Calculations on trigonal Al3B5N5P3 (space group P3m1) with r²SCAN yield a density of states within about 0.4 eV of the Fermi level of 0.280 states/eV per atom.
Calculations on PtRuNiSi3 (space group Pm) with rev-vdW-DF2 yield a density of states within about 0.4 eV of the Fermi level of 0.300 states/eV per atom.
With LDA, we obtain for WTiCo8Al2 (space group P3m1) a density of states within about 0.4 eV of the Fermi level of 1.296 states/eV per atom, a spin polarisation near the Fermi level of -4.64 % and a largest spin moment on one atom of 0.485 μB.
With vdW-DF-cx, we obtain for hexagonal Ca3Ta2O3Se4 (space group P63) (remark: doubtful: the average over energy may be far from the value at the Fermi level itself, and can even change the other way) a density of states within about 0.4 eV of the Fermi level of 0.280 states/eV per atom.